Relaxed structures from a DFT study of Cu(iPr-amd) adsorbed on Al-terminated θ-CuAl2(001) precovered with 5.5 C2H5 per nm²

They can include metastable forms and reference structures, such as a clean host or a free molecule. Learned potentials proposed many of the starting structures, and made any amorphous part.

A slab (Al80C28Cu31H67N2), relaxed in rev-vdW-DF2 with the first 60 atoms held:
208
Lattice="13.5152 0 0 0 13.5152 0 0 0 30" pbc="T T F"
Al 2.275 0.068 6
Al 5.474 0.428 6
Al 13.447 2.275 6
Al 3.131 2.635 6
Al 7.681 2.771 6
Al 10.88 3.131 6
Al 5.338 4.978 6
Al 8.537 5.338 6
Al 13.087 5.474 6
Al 2.771 5.834 6
Al 10.744 7.681 6
Al 0.428 8.041 6
Al 4.978 8.177 6
Al 8.177 8.537 6
Al 2.635 10.384 6
Al 5.834 10.744 6
Al 10.384 10.88 6
Al 0.068 11.24 6
Al 8.041 13.087 6
Al 11.24 13.447 6
Cu 0 0 7.218
Cu 9.461 1.352 7.218
Cu 5.406 2.703 7.218
Cu 1.352 4.055 7.218
Cu 10.812 5.406 7.218
Cu 6.758 6.758 7.218
Cu 2.703 8.109 7.218
Cu 12.164 9.461 7.218
Cu 8.109 10.812 7.218
Cu 4.055 12.164 7.218
Al 3.987 0.924 8.435
Al 7.186 1.284 8.435
Al 11.736 1.419 8.435
Al 1.419 1.779 8.435
Al 9.393 3.627 8.435
Al 12.591 3.987 8.435
Al 3.627 4.122 8.435
Al 6.826 4.482 8.435
Al 1.284 6.33 8.435
Al 4.482 6.69 8.435
Al 9.033 6.826 8.435
Al 12.232 7.186 8.435
Al 6.69 9.033 8.435
Al 9.889 9.393 8.435
Al 0.924 9.529 8.435
Al 4.122 9.889 8.435
Al 12.096 11.736 8.435
Al 1.779 12.096 8.435
Al 6.33 12.232 8.435
Al 9.529 12.591 8.435
Cu 0 0 9.653
Cu 9.461 1.352 9.653
Cu 5.406 2.703 9.653
Cu 1.352 4.055 9.653
Cu 10.812 5.406 9.653
Cu 6.758 6.758 9.653
Cu 2.703 8.109 9.653
Cu 12.164 9.461 9.653
Cu 8.109 10.812 9.653
Cu 4.055 12.164 9.653
Al 13.408 2.263 10.742
Al 3.129 2.53 10.724
Al 2.846 5.821 10.713
Al 10.843 3.15 10.827
Al 8.541 5.272 10.827
Al 13.103 5.543 10.847
Al 10.736 7.7 10.774
Al 5.016 8.281 10.796
Al 8.137 8.54 10.826
Al 2.666 10.408 10.817
Al 0.107 11.255 10.777
Al 7.944 13.085 10.768
Al 11.238 13.46 10.84
Al 5.398 0.451 10.935
Al 7.683 2.77 10.87
Al 5.431 4.951 10.861
Al 0.413 8.047 10.878
Al 10.342 10.851 10.867
Al 2.262 13.508 10.905
Al 5.818 10.792 10.99
Cu 1.357 4.064 12.034
Cu 2.686 8.19 12.046
Cu 9.487 1.403 12.119
Cu 10.887 5.383 12.118
Cu 13.5 0.075 12.196
Cu 5.472 2.754 12.179
Cu 6.759 6.713 12.158
Cu 12.114 9.47 12.156
Cu 8.028 10.727 12.186
Cu 4.042 12.166 12.214
Al 1.641 1.782 12.949
Al 12.688 3.714 12.929
Al 4.356 6.696 12.906
Al 9.157 6.971 12.862
Al 7.19 1.09 13.034
Al 3.545 4.111 12.963
Al 1.398 6.32 13.022
Al 0.881 9.803 12.973
Al 12.032 11.831 13.026
Al 9.471 12.538 13.011
Al 4.21 0.91 13.443
Al 11.828 7.371 13.44
Al 9.982 9.713 13.514
Al 3.475 10.083 13.476
Al 6.223 12.081 13.502
Al 1.814 12.397 13.486
Al 10.202 3.343 13.554
Al 7.351 8.722 13.619
Al 6 4.792 13.733
Al 12.024 1.191 13.966
Cu 9.56 0.959 14.496
H 8.986 5.105 14.778
C 1.084 6.458 14.977
H 4.276 8.337 15.015
H 8.311 3.521 15.112
C 9.255 4.091 15.137
H 0.215 5.844 15.237
H 0.813 7.502 15.198
H 6.204 7.392 15.309
C 3.968 9.368 15.272
C 4.468 1.241 15.411
H 4.096 3.379 15.365
C 11.598 6.982 15.408
H 6.956 10.636 15.404
C 6.622 11.682 15.44
H 0.692 1.816 15.476
H 11.781 5.897 15.463
H 10.502 7.068 15.465
C 6.939 8.181 15.541
C 10.044 10.063 15.501
H 7.566 12.25 15.527
C 1.948 12.522 15.485
H 5.541 1.372 15.595
H 3.179 6.602 15.599
H 4.887 9.868 15.588
H 12.12 10.675 15.598
H 2.647 2.424 15.668
H 12.817 3.857 15.68
C 6.249 4.725 15.75
H 2.51 4.97 15.669
H 2.921 12.065 15.729
H 2.031 0.058 15.789
C 2.268 6.032 15.831
H 9.052 10.434 15.806
H 10.977 12.011 15.824
N 12.292 1.233 15.922
C 3.726 2.479 15.884
H 7.246 5.157 15.89
H 10.142 9.06 15.933
H 0.656 10.806 15.855
H 4.152 0.358 15.98
H 7.344 0.715 16.017
H 6.362 3.649 15.967
H 8.675 6.9 15.993
C 11.153 10.948 16.045
H 6.376 8.946 16.088
H 13.394 12.377 16.127
H 2.003 8.935 16.172
C 0.823 11.826 16.236
N 10.029 0.864 16.397
C 0.033 1.921 16.363
H 12.634 8.694 16.364
C 7.989 7.604 16.488
C 3 9.305 16.454
H 4.712 11.612 16.542
C 13.307 3.419 16.562
C 9.757 4.182 16.576
C 12.229 7.701 16.612
H 7.753 2.325 16.661
H 0.747 3.938 16.729
H 10.601 4.878 16.672
H 5.167 6.419 16.657
C 5.764 11.889 16.691
C 11.285 1.037 16.806
H 4.341 4.871 16.849
C 5.326 5.342 16.806
C 7.661 1.262 16.915
H 2.069 6.167 16.911
H 8.598 8.392 16.949
H 2.861 10.291 16.916
H 3.851 2.673 16.965
H 10.084 3.207 16.955
H 13.055 7.119 17.043
H 5.765 12.932 17.024
H 11.278 10.855 17.141
H 8.96 4.549 17.249
H 3.388 8.633 17.24
H 8.609 12.113 17.183
H 7.502 7.052 17.31
H 1.025 11.72 17.319
C 8.98 0.73 17.441
H 1.896 1.662 17.412
H 12.66 3.611 17.431
H 11.488 7.853 17.416
H 6.137 11.278 17.533
C 0.847 1.383 17.559
H 0.808 0.295 17.659
H 6.877 1.164 17.68
H 5.781 5.224 17.807
C 8.866 12.818 17.983
C 11.619 1.006 18.285
H 9.238 1.402 18.276
H 9.81 12.475 18.428
H 12.415 0.278 18.463
H 0.534 1.837 18.507
H 11.974 1.987 18.627
H 8.081 12.767 18.752
H 10.777 0.724 18.913

A slab (Al80C28Cu31H67N2), relaxed in rev-vdW-DF2 with the first 60 atoms held:
208
Lattice="13.5152 0 0 0 13.5152 0 0 0 30" pbc="T T F"
Al 2.275 0.068 6
Al 5.474 0.428 6
Al 13.447 2.275 6
Al 3.131 2.635 6
Al 7.681 2.771 6
Al 10.88 3.131 6
Al 5.338 4.978 6
Al 8.537 5.338 6
Al 13.087 5.474 6
Al 2.771 5.834 6
Al 10.744 7.681 6
Al 0.428 8.041 6
Al 4.978 8.177 6
Al 8.177 8.537 6
Al 2.635 10.384 6
Al 5.834 10.744 6
Al 10.384 10.88 6
Al 0.068 11.24 6
Al 8.041 13.087 6
Al 11.24 13.447 6
Cu 0 0 7.218
Cu 9.461 1.352 7.218
Cu 5.406 2.703 7.218
Cu 1.352 4.055 7.218
Cu 10.812 5.406 7.218
Cu 6.758 6.758 7.218
Cu 2.703 8.109 7.218
Cu 12.164 9.461 7.218
Cu 8.109 10.812 7.218
Cu 4.055 12.164 7.218
Al 3.987 0.924 8.435
Al 7.186 1.284 8.435
Al 11.736 1.419 8.435
Al 1.419 1.779 8.435
Al 9.393 3.627 8.435
Al 12.591 3.987 8.435
Al 3.627 4.122 8.435
Al 6.826 4.482 8.435
Al 1.284 6.33 8.435
Al 4.482 6.69 8.435
Al 9.033 6.826 8.435
Al 12.232 7.186 8.435
Al 6.69 9.033 8.435
Al 9.889 9.393 8.435
Al 0.924 9.529 8.435
Al 4.122 9.889 8.435
Al 12.096 11.736 8.435
Al 1.779 12.096 8.435
Al 6.33 12.232 8.435
Al 9.529 12.591 8.435
Cu 0 0 9.653
Cu 9.461 1.352 9.653
Cu 5.406 2.703 9.653
Cu 1.352 4.055 9.653
Cu 10.812 5.406 9.653
Cu 6.758 6.758 9.653
Cu 2.703 8.109 9.653
Cu 12.164 9.461 9.653
Cu 8.109 10.812 9.653
Cu 4.055 12.164 9.653
Al 2.824 5.788 10.713
Al 10.39 10.879 10.651
Al 13.415 2.297 10.794
Al 3.147 2.636 10.818
Al 10.838 3.156 10.799
Al 5.37 4.953 10.806
Al 13.073 5.43 10.845
Al 10.718 7.7 10.837
Al 0.429 8.003 10.774
Al 4.995 8.298 10.786
Al 8.189 8.569 10.819
Al 7.986 13.124 10.778
Al 2.302 0.041 10.871
Al 5.376 0.448 10.877
Al 7.678 2.838 10.88
Al 8.535 5.327 10.919
Al 2.692 10.42 10.9
Al 5.866 10.88 10.925
Al 0.087 11.273 10.863
Al 11.213 13.419 10.884
Cu 2.706 8.141 12.048
Cu 9.416 1.384 12.116
Cu 1.321 4.035 12.099
Cu 10.815 5.457 12.135
Cu 6.722 6.763 12.117
Cu 12.175 9.473 12.116
Cu 0.015 0.038 12.174
Cu 5.35 2.756 12.184
Cu 8.18 10.95 12.223
Cu 4.071 12.16 12.267
Al 7.034 1.096 12.91
Al 1.718 1.721 12.945
Al 11.805 1.729 12.944
Al 4.32 6.52 12.87
Al 6.531 9.129 12.919
Al 1.348 6.326 13.006
Al 9.014 7.025 12.997
Al 12.406 7.213 13.011
Al 1.024 9.679 12.987
Al 10.534 10.913 13.22
Al 9.761 3.609 13.359
Al 1.841 12.296 13.446
Al 3.408 3.976 13.505
Al 12.684 4.33 13.474
Al 6.236 4.709 13.485
Al 3.95 9.762 13.554
Al 4.238 0.887 13.691
Al 6.173 11.998 13.666
Al 8.973 12.988 13.733
Al 12.216 12.817 14.179
Cu 12.625 10.361 14.432
H 10.527 7.825 14.83
C 9.459 7.537 14.858
H 4.11 7.723 14.907
H 8.313 2.658 15.191
H 8.914 9.606 15.176
C 9.298 3.152 15.268
H 2.641 8.535 15.344
C 3.732 8.693 15.304
H 5.463 2.168 15.416
H 10.003 2.313 15.403
H 9.431 6.579 15.404
H 7.564 8.489 15.409
H 7.364 10.855 15.45
C 2.055 12.734 15.384
H 2.62 0.15 15.515
H 2.007 3.314 15.534
C 2.894 3.962 15.463
C 12.767 4.378 15.479
C 6.262 4.682 15.494
H 1.887 5.924 15.471
H 5.712 10.351 15.493
C 6.343 11.25 15.546
C 5.011 1.173 15.572
C 8.649 8.611 15.566
H 5.872 0.49 15.652
H 12.062 1.535 15.739
H 0.248 3.993 15.738
H 5.274 4.257 15.714
H 5.76 6.793 15.745
H 1.051 12.957 15.742
C 9.112 13.191 15.736
H 9.915 0.425 15.802
H 12.052 3.605 15.803
H 6.98 3.95 15.881
H 13.221 6.452 15.912
H 0.445 8.393 15.862
H 3.705 11.431 15.901
H 0.904 1.602 16.037
H 11.501 6.078 16.018
H 8.213 0.193 16.111
H 3.667 3.461 16.056
C 2.602 5.328 16.077
H 2.11 10.69 16.065
H 10.253 11.363 16.134
N 12.425 13.073 16.089
C 12.506 5.68 16.22
H 3.515 5.935 16.166
C 6.389 6.022 16.212
H 7.415 6.408 16.196
C 2.667 11.623 16.205
H 8.774 4.971 16.392
N 12.808 10.784 16.369
C 9.357 4.051 16.501
H 11.263 8.53 16.466
C 12.414 0.959 16.616
C 9.475 11.987 16.602
H 10.384 4.351 16.739
H 8.814 8.632 16.657
C 4.29 8.841 16.718
H 5.389 8.809 16.741
H 8.617 11.337 16.797
C 4.261 1.173 16.911
C 0.292 1.508 16.944
H 3.326 1.748 16.884
C 0.532 8.696 16.919
C 6.177 11.853 16.942
C 12.704 12.008 16.881
H 2.152 5.249 17.084
H 1.509 9.169 17.066
H 6.771 12.762 17.103
H 3.999 0.161 17.24
H 3.983 9.775 17.206
H 5.136 12.106 17.162
H 12.598 5.569 17.318
H 6.083 5.949 17.271
C 12.922 9.643 17.311
H 2.678 11.845 17.291
H 0.194 2.507 17.392
H 8.956 3.527 17.387
H 3.937 8.01 17.357
C 11.576 8.935 17.436
H 0.5 7.79 17.541
H 0.844 0.869 17.647
H 11.114 2.346 17.631
H 9.867 12.288 17.591
H 10.525 0.679 17.742
H 4.891 1.615 17.704
H 6.491 11.122 17.71
C 11.427 1.3 17.755
H 10.798 9.631 17.783
H 11.643 8.098 18.148
H 13.182 10.014 18.309
C 12.926 12.211 18.367
H 12.941 13.26 18.644
H 0.374 11.775 18.666
H 11.88 1.233 18.753
H 12.133 11.722 18.953

A slab (Al80C28Cu31H67N2), relaxed in rev-vdW-DF2 with the first 60 atoms held:
208
Lattice="13.5152 0 0 0 13.5152 0 0 0 30" pbc="T T F"
Al 2.275 0.068 6
Al 5.474 0.428 6
Al 13.447 2.275 6
Al 3.131 2.635 6
Al 7.681 2.771 6
Al 10.88 3.131 6
Al 5.338 4.978 6
Al 8.537 5.338 6
Al 13.087 5.474 6
Al 2.771 5.834 6
Al 10.744 7.681 6
Al 0.428 8.041 6
Al 4.978 8.177 6
Al 8.177 8.537 6
Al 2.635 10.384 6
Al 5.834 10.744 6
Al 10.384 10.88 6
Al 0.068 11.24 6
Al 8.041 13.087 6
Al 11.24 13.447 6
Cu 0 0 7.218
Cu 9.461 1.352 7.218
Cu 5.406 2.703 7.218
Cu 1.352 4.055 7.218
Cu 10.812 5.406 7.218
Cu 6.758 6.758 7.218
Cu 2.703 8.109 7.218
Cu 12.164 9.461 7.218
Cu 8.109 10.812 7.218
Cu 4.055 12.164 7.218
Al 3.987 0.924 8.435
Al 7.186 1.284 8.435
Al 11.736 1.419 8.435
Al 1.419 1.779 8.435
Al 9.393 3.627 8.435
Al 12.591 3.987 8.435
Al 3.627 4.122 8.435
Al 6.826 4.482 8.435
Al 1.284 6.33 8.435
Al 4.482 6.69 8.435
Al 9.033 6.826 8.435
Al 12.232 7.186 8.435
Al 6.69 9.033 8.435
Al 9.889 9.393 8.435
Al 0.924 9.529 8.435
Al 4.122 9.889 8.435
Al 12.096 11.736 8.435
Al 1.779 12.096 8.435
Al 6.33 12.232 8.435
Al 9.529 12.591 8.435
Cu 0 0 9.653
Cu 9.461 1.352 9.653
Cu 5.406 2.703 9.653
Cu 1.352 4.055 9.653
Cu 10.812 5.406 9.653
Cu 6.758 6.758 9.653
Cu 2.703 8.109 9.653
Cu 12.164 9.461 9.653
Cu 8.109 10.812 9.653
Cu 4.055 12.164 9.653
Al 7.947 13.082 10.705
Al 5.388 0.39 10.838
Al 13.445 2.29 10.834
Al 3.078 2.548 10.803
Al 10.899 3.127 10.785
Al 5.344 4.94 10.849
Al 8.513 5.348 10.803
Al 13.111 5.492 10.755
Al 2.748 5.828 10.848
Al 10.723 7.727 10.845
Al 4.969 8.21 10.8
Al 10.391 10.871 10.774
Al 0.177 11.22 10.821
Al 11.238 13.469 10.829
Al 2.279 0.043 10.899
Al 7.647 2.801 10.858
Al 0.444 8.069 10.853
Al 8.197 8.496 10.867
Al 5.835 10.757 10.853
Al 2.695 10.345 11.032
Cu 13.468 0.092 12.142
Cu 9.47 1.375 12.087
Cu 5.338 2.563 12.114
Cu 1.319 4.035 12.12
Cu 10.698 5.483 12.058
Cu 12.2 9.434 12.112
Cu 8.126 10.749 12.076
Cu 6.806 6.669 12.187
Cu 2.643 8.081 12.204
Cu 4.085 12.1 12.218
Al 7.216 0.973 12.921
Al 12.025 11.783 12.927
Al 9.291 3.636 13.045
Al 12.475 3.867 13.009
Al 3.634 4.105 12.977
Al 4.482 6.613 13.009
Al 12.405 6.967 12.979
Al 6.495 9.019 12.95
Al 9.502 12.594 12.97
Al 1.732 12.14 13.123
Al 1.072 1.893 13.424
Al 6.561 4.309 13.415
Al 10.087 9.907 13.381
Al 11.529 1.274 13.512
Al 4.018 9.856 13.544
Al 6.385 11.83 13.493
Al 4.727 0.587 13.594
Al 1.674 6.072 13.577
Al 0.684 8.902 13.603
Al 8.615 6.194 13.783
Cu 10.91 5.356 14.412
C 1.4 11.947 15.083
H 12.716 11.927 15.202
H 6.785 2.719 15.341
H 1.356 3.448 15.292
C 6.324 3.726 15.338
H 7.097 8.069 15.331
H 10.61 8.342 15.282
C 9.978 9.247 15.252
H 12.712 9.918 15.295
H 8.938 1.614 15.354
C 1.066 2.388 15.39
H 4.323 2.864 15.394
H 3.888 8.273 15.395
H 8.95 8.889 15.373
C 3.541 9.324 15.436
H 1.609 10.917 15.379
C 6.853 11.571 15.44
H 8.812 12.546 15.45
C 4.267 0.287 15.525
C 11.04 1.016 15.476
H 13.48 2.417 15.454
H 5.479 6.319 15.485
H 12.777 8.194 15.477
C 13.416 9.097 15.491
H 2.446 9.226 15.457
H 7.278 10.557 15.53
H 2.216 12.54 15.52
H 4.127 12.709 15.487
H 13.45 13.497 15.488
H 3.251 0.699 15.585
C 1.482 6.254 15.575
H 4.361 4.601 15.698
H 0.403 6.071 15.703
N 8.322 6.46 15.695
H 1.582 7.345 15.655
C 0.08 12.425 15.658
H 10.846 13.46 15.655
H 7.463 0.115 15.819
H 10.02 2.93 15.819
C 9.843 1.848 15.937
C 4.904 3.666 15.88
H 6.97 4.354 15.967
H 12.835 4.503 16.047
H 5.934 11.582 16.04
C 7.836 12.608 15.969
H 11.921 1.255 16.095
C 7.246 7.377 16.187
H 11.127 10.909 16.171
N 10.368 5.486 16.284
C 5.879 6.743 16.419
C 10.328 10.192 16.412
H 5.862 1.376 16.639
C 9.143 5.885 16.609
C 1.598 1.848 16.717
H 2.301 4.546 16.715
C 2.259 5.642 16.738
C 4.004 9.964 16.742
H 9.456 10.783 16.716
H 13.512 12.237 16.744
C 5.055 0.647 16.794
H 1.52 0.757 16.819
H 11.95 3.175 16.825
H 3.293 6.012 16.767
H 5.186 7.518 16.772
H 5.097 9.94 16.848
H 3.692 11.018 16.824
H 2.648 2.125 16.88
C 0.464 9.254 16.906
H 9.594 1.669 17
H 4.856 3.475 16.968
C 12.36 4.178 16.983
H 1.078 10.156 17.035
H 8.052 12.496 17.048
H 5.892 5.939 17.167
H 12.51 6.929 17.166
H 1.079 8.397 17.218
H 5.518 13.267 17.232
H 7.192 9.257 17.274
H 10.668 9.632 17.301
C 11.282 5.155 17.404
C 7.631 8.256 17.397
H 8.716 8.382 17.493
H 4.39 1.067 17.566
H 1.028 2.284 17.557
H 13.149 9.332 17.631
H 3.58 9.438 17.617
H 1.795 5.926 17.701
H 13.14 4.116 17.756
C 11.894 6.454 17.942
C 8.62 5.596 18.004
H 7.554 5.8 18.087
H 8.762 4.523 18.205
H 10.718 4.673 18.217
H 11.12 7.176 18.243
H 7.243 7.851 18.341
H 9.142 6.158 18.79
H 12.536 6.249 18.813

A slab (Al80C28Cu31H67N2), relaxed in rev-vdW-DF2 with the first 60 atoms held:
208
Lattice="13.5152 0 0 0 13.5152 0 0 0 30" pbc="T T F"
Al 2.275 0.068 6
Al 5.474 0.428 6
Al 13.447 2.275 6
Al 3.131 2.635 6
Al 7.681 2.771 6
Al 10.88 3.131 6
Al 5.338 4.978 6
Al 8.537 5.338 6
Al 13.087 5.474 6
Al 2.771 5.834 6
Al 10.744 7.681 6
Al 0.428 8.041 6
Al 4.978 8.177 6
Al 8.177 8.537 6
Al 2.635 10.384 6
Al 5.834 10.744 6
Al 10.384 10.88 6
Al 0.068 11.24 6
Al 8.041 13.087 6
Al 11.24 13.447 6
Cu 0 0 7.218
Cu 9.461 1.352 7.218
Cu 5.406 2.703 7.218
Cu 1.352 4.055 7.218
Cu 10.812 5.406 7.218
Cu 6.758 6.758 7.218
Cu 2.703 8.109 7.218
Cu 12.164 9.461 7.218
Cu 8.109 10.812 7.218
Cu 4.055 12.164 7.218
Al 3.987 0.924 8.435
Al 7.186 1.284 8.435
Al 11.736 1.419 8.435
Al 1.419 1.779 8.435
Al 9.393 3.627 8.435
Al 12.591 3.987 8.435
Al 3.627 4.122 8.435
Al 6.826 4.482 8.435
Al 1.284 6.33 8.435
Al 4.482 6.69 8.435
Al 9.033 6.826 8.435
Al 12.232 7.186 8.435
Al 6.69 9.033 8.435
Al 9.889 9.393 8.435
Al 0.924 9.529 8.435
Al 4.122 9.889 8.435
Al 12.096 11.736 8.435
Al 1.779 12.096 8.435
Al 6.33 12.232 8.435
Al 9.529 12.591 8.435
Cu 0 0 9.653
Cu 9.461 1.352 9.653
Cu 5.406 2.703 9.653
Cu 1.352 4.055 9.653
Cu 10.812 5.406 9.653
Cu 6.758 6.758 9.653
Cu 2.703 8.109 9.653
Cu 12.164 9.461 9.653
Cu 8.109 10.812 9.653
Cu 4.055 12.164 9.653
Al 5.509 0.402 10.747
Al 11.201 13.331 10.698
Al 2.27 0.08 10.78
Al 13.442 2.239 10.811
Al 3.093 2.633 10.836
Al 10.825 3.111 10.809
Al 5.332 4.983 10.793
Al 2.804 5.811 10.755
Al 5.033 8.233 10.805
Al 2.603 10.442 10.826
Al 7.653 2.821 10.892
Al 13.079 5.542 10.897
Al 10.761 7.624 10.898
Al 0.427 8.098 10.862
Al 8.188 8.514 10.864
Al 5.879 10.806 10.932
Al 10.362 10.79 10.85
Al 0.054 11.203 10.94
Al 8.078 13.047 10.883
Al 8.521 5.358 10.967
Cu 2.677 8.209 12.046
Cu 9.372 1.36 12.114
Cu 5.319 2.72 12.097
Cu 1.349 4.014 12.146
Cu 6.768 6.744 12.145
Cu 4.059 12.181 12.088
Cu 0.023 13.455 12.106
Cu 10.712 5.325 12.17
Cu 8.109 10.85 12.203
Cu 12.227 9.385 12.299
Al 7.005 1.052 12.939
Al 12.554 3.761 12.918
Al 3.822 1 12.985
Al 11.679 1.228 12.971
Al 4.41 6.539 12.991
Al 9.833 9.168 13.039
Al 4.234 9.855 13.01
Al 11.761 11.81 12.999
Al 1.421 6.314 13.08
Al 6.446 4.549 13.27
Al 6.887 8.958 13.343
Al 1.969 12.583 13.361
Al 1.145 1.811 13.499
Al 3.461 3.917 13.509
Al 12.059 6.98 13.453
Al 10.001 3.301 13.608
Al 8.871 6.673 13.637
Al 6.16 12.067 13.568
Al 9.248 12.757 13.553
Al 0.589 8.805 13.868
Cu 2.944 8.096 14.405
H 13.149 5.154 14.667
H 11.435 5.116 15.093
C 12.32 5.763 15.108
C 6.708 4.17 15.206
H 2.548 10.926 15.158
C 1.926 11.84 15.203
H 12.006 1.03 15.349
H 7.091 2.023 15.269
C 6.971 8.795 15.335
H 10 1.708 15.428
C 0.505 1.859 15.421
H 5.391 2.438 15.43
H 12.531 10.551 15.373
H 0.904 11.48 15.361
C 3.28 3.799 15.525
H 7.724 4.455 15.485
H 9.544 5.205 15.507
H 4.64 11.428 15.498
C 5.644 11.885 15.525
C 8.895 12.934 15.533
H 13.256 13.315 15.526
C 9.854 2.791 15.571
H 0.101 2.86 15.634
C 9.221 6.252 15.607
H 6.947 7.726 15.58
H 8.383 10.45 15.56
H 8.518 0.431 15.736
C 6.4 2.77 15.703
H 1.184 4.364 15.738
H 6.051 4.912 15.692
H 10.168 6.803 15.726
H 6.017 9.206 15.687
H 8.046 12.27 15.725
C 12.985 0.823 15.825
H 3.162 2.75 15.844
H 2.297 5.727 15.829
H 11.242 8.511 15.755
N 0.419 9.115 15.795
H 5.019 0.436 15.913
H 8.809 2.887 15.889
H 4.246 4.127 15.932
H 4.929 7.199 15.881
H 9.053 8.86 15.88
H 1.403 1.759 16.049
C 8.154 9.473 16.005
H 6.296 11.145 16.008
C 2.17 4.666 16.103
H 10.7 11.819 16.064
H 3.069 13.511 16.082
N 2.535 8.262 16.306
C 12.786 9.947 16.269
C 2.369 12.72 16.38
C 5.605 13.149 16.384
H 11.824 3.211 16.454
C 12.713 6.055 16.547
C 10.037 12.59 16.487
H 6.609 0.036 16.567
H 0.088 6.686 16.595
C 11.523 9.164 16.594
C 10.758 3.251 16.715
C 1.33 8.667 16.694
H 10.667 13.465 16.697
H 6.497 2.677 16.8
H 10.701 9.868 16.772
H 12.788 0.824 16.913
H 4.186 5.952 16.905
H 7.434 5.99 16.895
C 8.46 6.374 16.935
C 4.585 6.972 16.901
H 1.514 13.216 16.856
H 10.541 4.278 17.036
H 4.676 9.8 17.001
H 12.94 5.123 17.091
H 11.898 6.55 17.092
H 8.008 9.634 17.092
H 2.131 4.62 17.208
H 12.587 11.903 17.198
H 2.875 12.126 17.159
H 8.411 7.408 17.295
C 3.538 7.976 17.362
C 13.094 10.953 17.403
H 5.147 12.953 17.369
H 11.626 8.545 17.495
H 0.649 11.163 17.5
H 9.671 12.213 17.459
H 10.614 2.602 17.598
H 5.458 7.005 17.567
H 8.98 5.792 17.718
C 4.173 9.291 17.833
H 3.037 7.518 18.228
C 0.941 8.531 18.155
H 3.418 9.983 18.234
H 13.389 8.672 18.305
H 12.723 10.6 18.375
H 1.18 7.512 18.491
H 4.916 9.098 18.622
H 1.482 9.232 18.805
